Computed values

dimerized Si(100) (2×1) carrying 0.8 F atoms/nm² on former H sites of an adlayer of one H per dimer atom, recoil ejection of F from the surface, kick along the outward normal to the F atom, which has 1 F-Si bond to the surface and is outermost, 1.18 nm² cell at 0 K by DFT-r2SCAN => F–Si bond length to the surface before the recoil 1.62 Å, pre-kick Bader charge of the kicked F -0.86 e